DFT results

crystal  space group  functional  E_form [eV per atom]
B₄AsP₃  Cm, monoclinic  optB86b-vdW  -0.3
Ba₂Mg₂As₂O  I4/mmm, tetragonal  hybrid DFT (HSE06)  -1.5